{"compound": "6H-perovskite Ru2NiBa3O9", "system": "(10-10) facet, outermost layer a half-occupied layer of Ba2Ni2, subsurface O, from the bulk band edges", "method": "r²SCAN+U", "IP [eV]": 4.08}
{"compound": "Mn3KCs2F12", "space_group": "C2/c, No. 15", "system": "(001) facet, outermost layer a half-occupied layer of K, subsurface Cs, from the bulk band edges", "method": "hybrid DFT (HSE06)", "IP [eV]": 6.20}
{"compound": "Mg2B24C", "space_group": "P-4n2, No. 118", "system": "(001) facet, outermost layer 2 B, subsurface 10 B, from the bulk band edges", "method": "hybrid DFT (HSE06)", "IP [eV]": 6.39}
{"compound": "Sr2PdO3", "space_group": "Immm", "system": "(110) surface, ending in half a plane of O over Sr2PdO2, from the bulk band edges", "method": "hybrid DFT (HSE06)", "IP [eV]": 5.04}
{"compound": "vacancy-ordered double perovskite cesium tin(IV) chloride", "system": "(331) facet, outermost layer 2 Cl, subsurface CsCl, from the bulk band edges", "method": "r²SCAN+rVV10", "IP [eV]": 7.55}
{"compound": "IrCoSr3O6", "space_group": "R-3c, No. 167", "system": "(10-11) facet, outermost layer Sr, subsurface O, from the bulk band edges", "method": "hybrid DFT (HSE06)", "IP [eV]": 4.27}
{"compound": "CaLa2B10O19 (lanthanum calcium borate)", "space_group": "C2, No. 5", "system": "(001) facet, outermost layer a half-occupied layer of O, subsurface O and LaBO2, from the bulk band edges", "method": "hybrid DFT (HSE06)", "IP [eV]": 7.71}
{"compound": "SrS2 (strontium disulfide)", "space_group": "I4/mcm, No. 140", "system": "(100) facet, outermost layer S, subsurface Sr, from the bulk band edges", "method": "hybrid DFT (HSE06)", "IP [eV]": 4.93}
{"compound": "SrCrO4", "space_group": "P21/c", "system": "(010) surface, ending in half a plane of O over O, SrCrO, O, O, SrCrO, O, 2 O and O, from the bulk band edges", "method": "hybrid DFT (HSE06)", "IP [eV]": 8.32}
{"compound": "La6MoO12", "space_group": "R-3", "system": "(21-31) surface, ending in O over O and 2 O, from the bulk band edges", "method": "DFT (r2SCAN)", "IP [eV]": 5.74}
{"compound": "Mg2SeS", "space_group": "P3m1, No. 156", "system": "(10-10) facet, outermost layer MgSe, subsurface MgS, from the bulk band edges", "method": "DFT (r2SCAN)", "IP [eV]": 6.83}
{"compound": "Ag2In2Se3S", "space_group": "C2", "system": "(20-1) surface, ending in Se over In, Se and In, from the bulk band edges", "method": "hybrid DFT (HSE06)", "IP [eV]": 6.13}